Sr2Ni3Si2 in No. 51; r²SCAN; CIELAB lightness L* 76; a* (CIELAB colour) 2; CIE 1976 b* coordinate 3; C* value in CIELAB color space 4
Ir5Ga3 in No. 65; r²SCAN; CIELAB lightness L* 78; a* (CIELAB colour) 0.00; CIE 1976 b* coordinate 1; C* value in CIELAB color space 1
La6Se5 in C2/m; r2SCAN+rVV10; CIELAB lightness L* 65; a* (CIELAB colour) 6; CIE 1976 b* coordinate 13; C* value in CIELAB color space 15
Ba2LaPdO6 in Fm-3m; r²SCAN; CIELAB lightness L* 50; a* (CIELAB colour) 1; CIE 1976 b* coordinate -12; C* value in CIELAB color space 12
TiNbAuZn in No. 47; r²SCAN; CIELAB lightness L* 76; a* (CIELAB colour) 3; CIE 1976 b* coordinate 2; C* value in CIELAB color space 4
CuAg2Zn8 in No. 12; r²SCAN; CIELAB lightness L* 90; a* (CIELAB colour) 0.00; CIE 1976 b* coordinate 1; C* value in CIELAB color space 1
TaAg2Au8 in No. 71; r²SCAN; CIELAB lightness L* 83; a* (CIELAB colour) -1; CIE 1976 b* coordinate 0.00; C* value in CIELAB color space 1
Ca2YZn4Ge4 in No. 71; r²SCAN; CIELAB lightness L* 73; a* (CIELAB colour) -2; CIE 1976 b* coordinate -4; C* value in CIELAB color space 4
HfRuPtGa in No. 119; r²SCAN; CIELAB lightness L* 75; a* (CIELAB colour) 1; CIE 1976 b* coordinate -1; C* value in CIELAB color space 1
LaMgCu4Al2 in R-3m; r²SCAN; CIELAB lightness L* 77; a* (CIELAB colour) 0.00; CIE 1976 b* coordinate 3; C* value in CIELAB color space 3
MgRh4Zn2Sn in No. 166; r²SCAN; CIELAB lightness L* 78; a* (CIELAB colour) -1; CIE 1976 b* coordinate 1; C* value in CIELAB color space 1
YRhAl in No. 62; r²SCAN; CIELAB lightness L* 77; a* (CIELAB colour) 2; CIE 1976 b* coordinate -1; C* value in CIELAB color space 2
Ba2PdSn6 in P-3m1; r²SCAN; CIELAB lightness L* 81; a* (CIELAB colour) 1; CIE 1976 b* coordinate 1; C* value in CIELAB color space 1
YNi4B2 in P42/mnm; r²SCAN; CIELAB lightness L* 81; a* (CIELAB colour) 2; CIE 1976 b* coordinate 1; C* value in CIELAB color space 2
PtSnSi in No. 166; r²SCAN; CIELAB lightness L* 84; a* (CIELAB colour) 6; CIE 1976 b* coordinate 7; C* value in CIELAB color space 9
Na4CdTl3 in No. 115; r²SCAN; CIELAB lightness L* 86; a* (CIELAB colour) -3; CIE 1976 b* coordinate 1; C* value in CIELAB color space 3
Sc3ZrAs4 in No. 65; r²SCAN; CIELAB lightness L* 70; a* (CIELAB colour) -2; CIE 1976 b* coordinate -1; C* value in CIELAB color space 3
CrFeIr6 in No. 123; r²SCAN; CIELAB lightness L* 86; a* (CIELAB colour) 0.00; CIE 1976 b* coordinate -1; C* value in CIELAB color space 1
NbFe2Ni in No. 123; r²SCAN; CIELAB lightness L* 83; a* (CIELAB colour) -1; CIE 1976 b* coordinate 2; C* value in CIELAB color space 2
Ba2PtIn in Cm; r2SCAN+rVV10; CIELAB lightness L* 74; a* (CIELAB colour) -2; CIE 1976 b* coordinate 17; C* value in CIELAB color space 17
MgNiSi2 in No. 11; r²SCAN; CIELAB lightness L* 73; a* (CIELAB colour) -1; CIE 1976 b* coordinate -4; C* value in CIELAB color space 5
Pt3In2Si in No. 63; r²SCAN; CIELAB lightness L* 79; a* (CIELAB colour) -2; CIE 1976 b* coordinate 4; C* value in CIELAB color space 5
Ca3Mg2Zn in No. 123; r²SCAN; CIELAB lightness L* 82; a* (CIELAB colour) -1; CIE 1976 b* coordinate 1; C* value in CIELAB color space 2
Sc3Cu3Ga8 in No. 71; r²SCAN; CIELAB lightness L* 81; a* (CIELAB colour) -1; CIE 1976 b* coordinate 1; C* value in CIELAB color space 1
PdPtZn2 in No. 123; r²SCAN; CIELAB lightness L* 80; a* (CIELAB colour) 0.00; CIE 1976 b* coordinate 7; C* value in CIELAB color space 7
CaMg2Zn2Sn2 in No. 166; r²SCAN; CIELAB lightness L* 83; a* (CIELAB colour) -2; CIE 1976 b* coordinate -3; C* value in CIELAB color space 4
NiPtCuAl in No. 216; r²SCAN; CIELAB lightness L* 79; a* (CIELAB colour) -3; CIE 1976 b* coordinate 2; C* value in CIELAB color space 4
HfRh2Pd in No. 123; r²SCAN; CIELAB lightness L* 73; a* (CIELAB colour) 1; CIE 1976 b* coordinate -12; C* value in CIELAB color space 12
V2MnCo3Ga2 in No. 224; r²SCAN; CIELAB lightness L* 82; a* (CIELAB colour) -5; CIE 1976 b* coordinate -2; C* value in CIELAB color space 5
Ti2Mo4Si5 in No. 72; r²SCAN; CIELAB lightness L* 76; a* (CIELAB colour) 2; CIE 1976 b* coordinate 1; C* value in CIELAB color space 2
ordered Zr0.75Ti0.25Rh in No. 123; r²SCAN; CIELAB lightness L* 75; a* (CIELAB colour) 3; CIE 1976 b* coordinate 4; C* value in CIELAB color space 5
La2BiSe in No. 166; r2SCAN+rVV10; CIELAB lightness L* 63; a* (CIELAB colour) -5; CIE 1976 b* coordinate -3; C* value in CIELAB color space 6